In incorporated on the Sn sublattice in AsSbSnZn [I2₁2₁2₁, #24] (substitution level 1/8) was studied in AM05, where its theoretical E_gap (HOMO-LUMO) equals 0.000 eV.

Within HISS, Ba₂Cu₂S₅U [C2/m, #12] is found to have a theoretical E_gap (HOMO-LUMO) of 1.752 eV and a largest single-site spin moment (m_max) of 1.880 Bohr magnetons.

Within hybrid DFT (HSE06), Bi₂In₉La₃Te₁₆Y₆ [P1, #1] (dopants far apart) is found to have a theoretical E_gap (HOMO-LUMO) of 0.000 eV.

P incorporated on the Se sublattice (site 1 of 4) in GeSb₄Se₇ [P-3m1, #164] (substitution level 1/21) was studied in hybrid DFT (HSE06), where its theoretical E_gap (HOMO-LUMO) equals 0.000 eV.